Task: estimate the r2SCANh result for tetragonal LiBeAs [P4/nmm].
Answer: εs 14.9

Task: estimate the r2SCANh result for monoclinic NaMg3(HAsO4)2(AsO4) [C2/c].
Answer: εs 9.9